First-principles data

* In4AuAg in P-3m1, #164, 2 + 2 superlattice: HSE06 hybrid DFT formation energy per atom -0.06 eV/atom
* Pb2MgCaP4 in I-4, #82, 3 + 3 superlattice: DFT (PBEsol) formation energy per atom -0.12 eV/atom
* Cu2GeS3 in Imm2: TM (remark: doubtful: it includes the strain energy of another functional's geometry) formation energy per atom -0.30 eV/atom; vs experiment: Cu2GeS3 (Cc): formation enthalpy = -226 kJ/mol (298 K, EMF)
* TaTiIr2Rh2Zn2 in P-4m2, 2 + 2 superlattice: AM05 (remark: doubtful: it includes the strain energy of another functional's geometry) formation energy per atom -0.63 eV/atom